Crystal; Case; Method; Remark; Change in adsorption energy from the clean surface (positive if weaker) [eV]
Mo(N(CH3)2)4 adsorbed on Mo(110) precovered with 14.3 Si per nm²; supercell area of 1.75 nm²; RPBE//rev-vdW-DF2; "the same calculation in rev-vdW-DF2 missed its lab check on clean surfaces; includes a transfer of charge that depends on the cell, and is probably overstated; an adsorbed state may be short-lived; it binds differently on the clean surface"; 0.31
adsorbed H atom on H-precovered Rh(111), precoverage 5.1 × 10¹⁴ cm⁻²; supercell area of 1.57 nm²; r2SCAN+rVV10//rev-vdW-DF2; "the same calculation in rev-vdW-DF2 missed its lab check on clean surfaces; the slab's lower magnetic state isn't used; the clean surface's cell may differ in width"; 0.03
CO2 adsorbed on Ru(0001) precovered with 9.8 O per nm²; 1.02 nm² cell; rev-vdW-DF2; "this method missed its lab check on clean surfaces; it binds differently on the clean surface"; 0.29
Al(Me-amd) adsorbed on Al-terminated θ-CuAl2(001) precovered with 8.2 N per nm²; 1.46 nm² cell, Me-amd: N,N'-dimethylacetamidinate; r2SCAN+rVV10//rev-vdW-DF2; "the same calculation in rev-vdW-DF2 missed its lab check on clean surfaces; the surface itself rearranges; the search may have missed a lower arrangement of the layer; may include a further rebuilding of the surface; it binds differently on the clean surface"; -0.37
atomic H adsorbed on Ir(111) precovered with 1.9 (MeCp) per nm²; supercell area of 1.61 nm²; optB88-vdW//rev-vdW-DF2; "the same calculation in rev-vdW-DF2 missed its lab check on clean surfaces; the clean surface's cell may differ in width"; 0.06
atomic Ni adsorbed on Al/Ni-terminated NiAl(110) precovered with 2.4 Ni(Cp) per nm²; supercell area of 1.64 nm²; RPBE//rev-vdW-DF2; "the same calculation in rev-vdW-DF2 missed its lab check on clean surfaces; the clean surface's cell may differ in width"; -0.31
TiF4 on Si-terminated C54 TiSi2(111) with 17.6 preadsorbed Ti atoms per nm²; supercell area of 1.36 nm²; r2SCAN+rVV10//rev-vdW-DF2; "the same calculation in rev-vdW-DF2 missed its lab check on clean surfaces; the program warned about an electronic state; it binds differently on the clean surface"; -4.71
atomic H adsorbed on Si-terminated CoSi2(111) precovered with 2.0 Co(Cp) per nm²; supercell area of 1.49 nm²; rev-vdW-DF2; "this method missed its lab check on clean surfaces; the clean surface's cell may differ in width"; 0.13